Computed values

Task: estimate the DFT-HSE06 result for O vacancy near the amorphous ZrO2/amorphous Al2O3 interface (site with 1 Al and 2 Zr neighbors in amorphous Al2O3, 0.3 Å away from interface 2) (remark: one site in one model; one charge is only metastable; the defect moves or rebonds away from this site; not converged with the cell's size; a lower structure may be missing; this method missed its lab check; includes rebonding).
Answer: vertical level above valence band of amorphous ZrO2 (charge +1 to +2) 1.80 eV and mass-weighted displacement ΔQ between the charge states (+2/+1) 16.9 amu^½ Å